Simulation summary

Task: estimate the r2SCAN meta-GGA result for C on Al's site next to Cl on O's site in alpha-Al2O3 [R-3c] (charge +2).
Answer: Bader charge of Al (one atom 4.2 Å from the defect's centre) 2.49 e, Bader charge of O (mean over 2 atoms 4.3 Å from the defect's centre) -1.69 e and Bader charge of O (one atom 4.5 Å from the defect's centre) -1.69 e

Q: What does r2SCAN on r2SCAN+rVV10 geometries give for an Al atom (in C6H20AlN3; bonded to 3 N, and to O of the surface) of reacted Al(NMe2)3 (turned into C6H20AlN3 (with H2 from the slab, on O)) on amorphous SiO₂ with a surface OH density of 4.1 nm⁻² (coverage 0.69 per nm²) (remark: one small patch, and a learned potential made the glass; the surface is metastable, as it has a lower form; other products may be lower)?
A: The Bader charge of Al (ground state) is 2.43 e, the Bader charge of Al (with the core hole, counting its charge) is 2.80 e and the adsorbate's gain of Bader electrons with the core hole (which overstates the charge transfer) is 0.16.

Q: What does r2SCAN meta-GGA give for Ti on Al's site next to interstitial H in wurtzite AlN [P63mc] (charge 0)?
A: The Bader charge of Al (one atom 3.5 Å from the defect's centre) is 2.40 e, the Bader charge of N (one atom 3.5 Å from the defect's centre) is -2.40 e and the Bader charge of Al (one atom 4.5 Å from the defect's centre) is 2.40 e.

Q: What does r2SCAN on r2SCAN+rVV10 geometries give for a surface Al atom (bonded to 6 Ni and 2 Al, and to N of the adsorbate; 0.3 Å above the adsorbate-free surface's top heavy atom; one of 2 alike) beside intact adsorbed SiMe2(NMe2)2 on bare NiAl (110) substrate (coverage 1.08 per nm²)?
A: The Bader charge of Al (ground state) is 1.62 e and the Bader charge of Al (with the core hole, counting its charge) is 0.16 e.

Q: What does r2SCAN meta-GGA give for Al on Zr's site next to F on O's site in monoclinic ZrO2 [P21/c] (charge 0, on the O site with 3 Zr at 2.05 to 2.16 Å, atom: Al with 5 O at 1.84 to 2.00 Å and 1 F at 2.36 Å, part of the defect)?
A: The Bader charge of Al (ground state) is 2.52 e.

Task: estimate the r2SCAN on r2SCAN+rVV10 geometries result for a surface Al atom (bonded to 9 Al, and to Al of the adsorbate; 0.1 Å above the adsorbate-free surface's top heavy atom) beside intact adsorbed AlCl3 on Al(111) (clean surface) (coverage 0.91 per nm²).
Answer: Bader charge of Al (ground state) 0.25 e and Bader charge of Al (with the core hole, counting its charge) -1.66 e

Task: estimate the r2SCAN meta-GGA result for a Si dopant on a Ga site neighboring an Al dopant on a Ga site in β-gallium oxide [C2/m, #12] (charge +1, on the Ga site with 6 O at 1.94 to 2.07 Å and the Ga site with 4 O at 1.84 to 1.87 Å, atom: Al with 6 O at 1.87 to 2.00 Å, part of the defect).
Answer: Bader charge of Al (ground state) 2.53 e

Q: What does r2SCAN+rVV10 give for one Al atom on free-standing monolayer 1H-MoS2 with O in place of one S of the upper face (where it lands from below)?
A: The Bader charge of Al is 1.02 e and the shortest Al-S distance is 2.56 Å.